[RPBE on r2SCAN geometries] Ir (No. 225), Mo_Ir at the (111) intrinsic stacking fault (remark: not checked against measurements): ΔE_seg (site adjacent to the fault plane, nearest position, negative = segregation favored) = -0.243 eV
[ωB97M(2)//PBE0-D3(BJ)] the gas-phase reaction AlMe3 + H2O → AlMe2(OH) + CH4 (remark: not checked against measurements; the reactants first form a complex; the barrier from the reactants' complex may be much higher): ΔH^‡ at 298 K for one step, referenced to isolated reactants = -8.0 kJ mol⁻¹
[detailed balance with unit sticking on RPBE//rev-vdW-DF2] HN(CH3)2 adsorbed on the (10-12) facet of NbSi2 with Si as the terminating layer (remark: the same calculation in rev-vdW-DF2 missed its lab check on binding energies): log10 of the desorption rate constant in s⁻¹ at 200 °C = 12.8, log10 of the desorption rate constant in s⁻¹ at 300 °C = 13.4, log10 of the desorption rate constant in s⁻¹ at 400 °C = 13.8
[r²SCAN] Si•(O₂Si) dangling bond near the Si(110)/SiO2 boundary, 1.4 Å into the amorphous SiO2 from interface 1, total charge 0, reaction: Si-H → H in one of that atom's back bonds (remark: one path at one site in one model; the bonds that change differ from those named; a lower spin state wasn't relaxed; the same calculation in HSE06 missed its lab check): forward energy barrier = 2.62 eV, barrier height for the reverse reaction = 0.83 eV
[LAK on r2SCAN geometries] amorphous ternary oxide containing indium and gallium in a mole ratio of 2 to 1, In atom (neighbours O at 2.16, 2.16, 2.20, 2.23, 2.27 and 2.27 Å; nearest metal In at 3.12 Å; 5.22 Å from the defect) at an O vacancy (charge +1; the missing O was bonded to 4 In; nearest metals In at 2.1 Å, In at 2.1 Å, In at 2.4 Å, In at 2.4 Å and Ga at 3.8 Å) (remark: a learned potential made the glass; it may ionize in a larger cell): integrated s spin density within the atom's PAW sphere = 0.002 electrons, p-orbital spin population in the atom's PAW sphere = 0.001 electrons, d contribution to the atomic spin moment inside the PAW sphere = 0.000 electrons
[r²SCAN] MgO, complex formed by H at an interstitial site and a Mg vacancy, net charge -1 e: Bader atomic charge at a single O site (distance to defect centre: 1.5 Å) = -1.57 e, O Bader charge (mean of 4 atoms, 2.3 Å from defect centre) = -1.64 e, Mg Bader charge (mean of 4 atoms, 2.7 Å from defect centre) = 1.67 e, Bader atomic charge at a single O site (distance to defect centre: 2.7 Å) = -1.64 e, Bader atomic charge at a single Mg site (distance to defect centre: 2.9 Å) = 1.67 e, Mg Bader charge (mean of 4 atoms, 3.3 Å from defect centre) = 1.67 e
[r2SCAN+rVV10] CH2 on an a-HfO2 surface with an OH density of 6.7 nm⁻², molecular adsorption, coverage 0.84 nm⁻² (remark: one small patch, and a learned potential made the glass; at best metastable, as a reacted form is lower in r2SCAN+rVV10; a bond of the surface opens): surface preparation energy (distortion to the adsorption geometry) = 1.73 eV, E_def(adsorbate) = 0.38 eV, adsorbate-surface interaction energy relative to the deformed fragments = -4.54 eV, ΔE_c,nl on adsorption (nonlocal dispersion term) = -0.17 eV, adsorption-induced change in zero-point energy = 0.26 eV, ω_max of the adsorbate (harmonic) = 3011 1/cm
[optB88-vdW//r2SCAN+rVV10] a-Si3N4 with 4.3 F/nm² and 4.3 NH/nm², Mo(CO)6 adsorbed, 1.16 nm² of surface per supercell (remark: not checked against measurements; one patch of a glass that a learned potential made; the slab has a lower form): energy of molecular adsorption, with negative values meaning bound = -0.72 eV
[HSE06] zinc-blende InP (F-43m), vacancy of In, charge -2, spin 1/2, about C3v symmetry, nucleus: In with 4 P at 2.55 to 2.58 Å, 2.56 Å from the atom with the most spin, mean of 3 alike: N↑ − N↓ in the atom's Voronoi cell = 0.005 electrons, PAW-sphere s spin population of the atom = -0.004 electrons, p-orbital spin population in the atom's PAW sphere = -0.004 electrons, integrated d spin density inside the atomic PAW sphere = 0.009 electrons
[RPBE on r2SCAN geometries] TiN (No. 225), Ti vacancy at the cation-centered (111) coherent twin boundary (remark: not checked against measurements; the reference site may not be converged): ΔE_seg (site adjacent to the fault plane, nearest position, negative = segregation favored) = 0.546 eV, ΔE_seg (most favorable site near the fault, negative = segregation favored) = 0.203 eV
[HSE06-D3(BJ)//r2SCAN+rVV10 with a CCSD(T) cluster correction] fully CH3-capped Si(111) (1:1 ratio of CH3 to top-layer Si), etch step (*Si)3Si(CH3) + H2O(g) → (*Si)2Si(CH3)(OH) + *SiH (H2O breaking the Si-Si back bond), simulation box with 1.15 nm² in-plane area (remark: r2SCAN+rVV10 missed its lab check on barriers): activation energy from the adsorbed state = 3.00 eV, TS energy relative to isolated reactants = 2.91 eV, energy barrier for the reverse reaction = 2.08 eV, effective barrier (largest energy rise from an earlier to a later state along the pathway) = 3.00 eV
[ωB97X-D3(BJ)] ligand-exchange pathway from SiH2I2 + BH3 to SiH3I + BH2I in the gas phase: new Si–H bond length in the first product = 1.48 Å, MBO of the newly formed Si–H bond in product 1 = 0.95, q_Si (Hirshfeld, product 1) = 0.28 e, new B–I bond length in the second product = 2.10 Å, B–I Mayer bond order in the second product (new bond) = 1.36, Hirshfeld charge on B in the second product = 0.12 e
[r2SCAN+rVV10] F-terminated Si0.5Ge0.5(100)-(2×1) surface with one F per dimer atom, etch step (*Si)SiF3 + *Ge-F → *Si + *Ge + SiF4(g) (SiF4 leaving, with a neighbour's F; once the site has reacted with 2 F2), Si site with initial bonds d(Si–F) = 1.56, 1.59 and 1.60 Å, d(Si–Si) = 2.34 Å, A_cell = 1.22 nm² (remark: this method missed its lab check on desorption; one random arrangement of the alloy): ΔE_r for forming the separated products = 0.19 eV, product desorption energy = 0.41 eV
[RPBE//rev-vdW-DF2] CH3Cl/Mo(110) adsorption system (remark: the same calculation in rev-vdW-DF2 missed its lab check): adsorption energy, with more negative values meaning stronger binding = -0.01 eV, formation energy (gas-phase references: CH4, HCl, H2) = 0.93 eV
[r2SCAN+rVV10] monoclinic (P21/c) ZrO2 with Ba on 6.25% of the cation sites and W on 6.25% of the cation sites, stress-free, one quasi-random Zr28Ba2W2O64 cell: Z*(Ba), mean = 2.93 e, Z*(Zr), mean = 5.36 e, Z*(W), mean = 6.96 e, Z*(O), mean = -2.65 e
[harmonic transition-state theory on r2SCAN+rVV10//rev-vdW-DF2] CH2CCH2(ads) → CH2CCH(ads) + H(ads) on the Ru(10-11) surface (remark: the same calculation in rev-vdW-DF2 missed its lab check on barriers): log10 of the forward rate coefficient in s⁻¹ at 200 °C = 11.1, log10 of the forward rate coefficient in s⁻¹ at 300 °C = 11.5, log10 of the forward rate coefficient in s⁻¹ at 400 °C = 11.8, common logarithm of the rate constant of the back reaction in s⁻¹ per site, at 300 °C and unit coverages = 5.7, log10 of the probability of reaction per surface impingement from the gas at 300 °C = 0.0
[r²SCAN] amorphous In-Ga-Zn oxide (In:Ga:Zn = 2:1:1), O atom (bonded to 3 In and 1 Zn; to 2 In and 1 Zn without the defect; 2.61 Å from the defect) at interstitial H (charge -1; as H on metal; nearest metals In at 1.8 Å, Zn at 1.9 Å, Zn at 1.9 Å, Zn at 2.3 Å and Ga at 3.2 Å) (remark: not checked against measurements; a learned potential made the glass; usually not the lowest form at this charge; without the cell's charged background, about 0.2 eV higher per unit of positive charge; with the core hole its sign may differ): initial-state chemical shift of the O 1s binding energy from its mean in the defect-free film = -0.09 eV, O 1s binding energy shift in the initial-state approximation, relative to the same atom without the defect = -0.22 eV
[PBEsol on HSE06 geometries] 4H-SiC (No. 186), Fe on the Si site, 4H polytype, charge -2, spin 2, on the hexagonal site of Si, about Cs symmetry, nucleus: Fe with 4 C at 2.04 to 2.05 Å, part of the defect and with the most spin (remark: transition-metal guests' couplings missed their lab check; sensitive to the k-mesh; the orbital term is left out, and may be large): ⁵⁷Fe Fermi contact coupling = -7.84 MHz, axial component T of the ⁵⁷Fe hyperfine tensor (A∥ = a_iso + 2T) = 4.31 MHz
[B2GP-PLYP-D3(BJ)//ωB97X-D3(BJ)] gaseous Ni(OH)(Me-amd), name: (N,N'-dimethylacetamidinato)(hydroxo)nickel (remark: not checked against measurements; a ground state's spin is unsure): adiabatic ionization energy = 7.61 eV
[PBE0-D3(BJ)//ωB97X-D3(BJ)] gaseous HfMeCl, name: chloro(methyl)hafnium (remark: not checked against measurements): VIE = 7.18 eV, adiabatic ionization energy = 6.79 eV, EA (vertical) = 0.73 eV, adiabatic electron affinity = 0.80 eV, VDE (anion) = 0.99 eV
[r2SCAN+rVV10] layered Ruddlesden-Popper perovskite Ca3Ti2O7, (001) film at 0% biaxial strain, space group Cmc21 (remark: not checked against measurements): Ti effective coordination number = 6, maximum displacement d_max of Ti from its ideal site = 0.09 Å, maximum displacement d_max of O from its ideal site = 0.44 Å
[LDA] cubic rocksalt (B1) AlN with 4.17% gadolinium substitution on the cation sublattice, zero external stress, random alloy modelled by one Al46Gd2N48 SQS (remark: the same calculation in r2SCAN+rVV10 missed its lab check): total energy difference with respect to the wurtzite phase = 248.0 meV per formula unit
[ωB97M-V//ωB97X-D3(BJ)] gaseous Hacac, name: acetylacetone (enol): C 2p contribution to the orbital from which the electron is removed in vertical ionisation = 64 %, O 2p contribution to the orbital from which the electron is removed in vertical ionisation = 31 %, root-mean-square (RMS) radius of the orbital from which the electron is removed in vertical ionization = 1.6 Å
[r²SCAN] a-InGaZnO (In:Ga:Zn = 2:2:1) with one O atom replaced by N, on a host O site, original nearest neighbours Ga (1.85 Å), Ga (1.86 Å) and In (2.25 Å) (remark: a learned potential made the glass; not checked against measurements, and a related check on crystals missed; a single hole may be bound too weakly; one site in one model): correlation energy U = 0.98 eV
[r²SCAN] amorphous In-Ga-Zn oxide (In:Ga:Zn = 2:1:2), O atom (bonded to 1 In, 1 Ga and 1 Zn; 2.64 Å from the defect) at interstitial H (charge -1; as a hydroxyl; nearest metals Zn at 2.4 Å, Zn at 2.4 Å, Zn at 2.6 Å, In at 2.9 Å and In at 3.0 Å) (remark: not checked against measurements; a learned potential made the glass; it may ionize in a larger cell; metals trap two of the electrons, and in HSE06 such forms are almost never as stable as charge +1; includes a lasting rearrangement of the glass; without the cell's charged background, about 0.2 eV higher per unit of positive charge; with the core hole its sign may differ): initial-state chemical shift of the O 1s binding energy from its mean in the defect-free film = 0.07 eV, O 1s binding energy shift in the initial-state approximation, relative to the same atom without the defect = -0.08 eV
[ωB97M-V//ωB97X-D3(BJ)] the gas-phase dissociation IrO2Br⁺ → IrOBr + O⁺ (remark: not checked against measurements): ΔE_diss(0 K) = 8.22 eV
[r2SCAN-D4//ωB97X-D3(BJ)] gas-phase dissociation MoCpCl(CO) → MoCpCl + CO (remark: not checked against measurements): bond dissociation energy at 0 K = 1.75 eV
[r2SCAN+rVV10] one Pb atom on free-standing pristine monolayer 1H-WSe2, where it lands, in a periodic sheet of 81 atoms: energy of the highest occupied state referenced to the atom-side vacuum level = -4.32 eV, absolute LUMO level on the vacuum scale, atom side = -3.58 eV
[rev-vdW-DF2//r2SCAN+rVV10] H2Se adsorbed on bare Ge(100), with buckled dimers (p(2×2)), coverage 0.78 per nm², reacted: split into SeH (on Ge) and H (on Ge), 1 Se-H bond opened (remark: the same calculation in r2SCAN+rVV10 missed its lab check; other products may be lower): energy change on reactive adsorption of the gas-phase molecule (negative if exothermic) = -1.42 eV
[ωB97X-D3(BJ)] gaseous n-C3F7I⁺, doublet, cation of: heptafluoro-1-iodopropane: most positive spin population of an individual fluorine atom from Hirshfeld analysis = 0.02, Hirshfeld spin on each C = 0.00, Hirshfeld spin on I = 0.98
[HSE06 (relaxed in HSE06)] H_i defect in amorphous In-Zn oxide, cation ratio In:Zn = 2:1, mean over samples (remark: a learned potential made the glass; the activation energy is too high, to judge by measurements): E_m (long-range, from the deepest site), q = +1 = 1.38 eV
[r2SCAN + transition-state theory] H_i in a-In-Ga-Zn-O (In:Ga:Zn = 2:1:3), simulation cell of 162 atoms, sample ID 5 (remark: a learned potential made the glass; the activation energy is too high, to judge by measurements): E_a of defect diffusion in charge state +1, 100–400 °C = 1.44 eV, log10 of the diffusion prefactor in cm²/s (charge +1, 100 to 400 °C) = -1.4